First-principles data

formula & space group & functional & average DOS within approximately ±0.4 eV of the Fermi level [states/eV per atom] \\
\hline
orthorhombic TiNi$_{5}$Cu$_{10}$ & Cmmm, #65 & vdW-DF & 0.724 \\